First-principles data

Formula  Space group  System  Theory  Remark  Work function [eV]
Sc2Ti2Sn2O  I4/mmm  (100) surface, 10.3 Å film  r2SCAN  -  3.71
ZrTiN2  I41/amd  (001) surface, 8.8 Å film  LDA  -  2.71
La<sub>6</sub>CSb<sub>2</sub>  -  (111)-oriented slab, about 12 Å thick, orientation given in the ordered crystal's axes, with gadolinium in place of the outermost lanthanum  PBEsol  -  3.40
Y<sub>2</sub>PdGe(010) surface  Amm2  11.6 Å thick  PBEsol  -  3.40
Ta<sub>2</sub>Nb<sub>2</sub>CN(11-20) surface  P3m1  4.7 Å thick  PBEsol  -  3.59
Ta<sub>2</sub>Nb(10-10) surface  P-3m1  16.1 Å thick  PBEsol  -  3.95
Rh<sub>3</sub>NiGa<sub>2</sub>(11-20) surface  P-3m1  8.4 Å thick  PBEsol  -  4.93
Ta2AlC  R3m  (11-20) surface, 4.6 Å film  PBEsol  -  3.87
LaYAgZn(110) surface  P4mm  10.2 Å thick  r²SCAN+SOC  -  3.20
MgHf<sub>2</sub>Ni<sub>2</sub>  -  (100)-oriented slab, about 7 Å thick, orientation given in the ordered crystal's axes, with zirconium in place of the outermost hafnium  r2SCAN  -  3.76
Hf<sub>2</sub>TiIrO<sub>8</sub>(100) surface  Cmm2  10.0 Å thick  PBEsol  doubtful  6.17
ordered MgSe<sub>0.5</sub>Te<sub>0.5</sub>(11-20) surface  R-3m  6.0 Å thick  PBEsol+D4  -  4.49
Ta2CN  Cmc21  (110) surface, 8.2 Å film  HSE06  -  2.89
NbMo<sub>2</sub>Al<sub>8</sub>(100) surface  C2/m  9.1 Å thick  r²SCAN+D3(BJ)-ATM+SOC  -  3.87
MoAl  -  (100) film, about 8 Å thick, with Si for the outermost Al  PBEsol  -  4.22
cobalt dioxide  -  Ni at the Co position (Ni<sub>Co</sub>) in a sheet, site fraction 1/12  PBEsol  -  7.57